First-principles data

formula, symmetry, method, remark, energy of mixing from HfNbTi2C4 and HfNbTa2C4 in the C2/m structure [meV/atom]
ordered Hf0.5Ti0.5Nb0.5Ta0.5C2, P-1, HSE06, doubtful: it includes the strain energy of another functional's geometry, -15.10